Simulation summary

orthorhombic Cd₂MgSe₃ in No. 44, (0 1 0) facet, 12.8 Å slab by PBEsol -> VBM depth below vacuum 6.01 eV
cubic PtGeTe in No. 198, (0 0 1) facet, 9.4 Å slab by r2SCAN -> VBM depth below vacuum 4.80 eV
monoclinic MnCaF₆ in No. 12, (0 1 0) facet, 8.6 Å slab by PBEsol -> VBM depth below vacuum 6.99 eV
orthorhombic AlHg₂KS₄ in No. 23, (0 1 0) facet, 11.2 Å slab by PBEsol -> VBM depth below vacuum 6.26 eV
RbCl3 in P-1, (100) surface, 16.5 Å film by EV93 -> VBM depth below vacuum 6.62 eV
In3Ga2AsSb4 in Imm2, (100) surface, 8.9 Å film by HISS -> VBM depth below vacuum 5.11 eV
InAl2P2As in I-4m2, (100) surface, 6.0 Å film by r²SCAN+D4 -> VBM depth below vacuum 5.56 eV
orthorhombic BiSc₂SbO₈ in No. 65, (0 1 0) facet, 3.5 Å slab by HISS -> VBM depth below vacuum 8.02 eV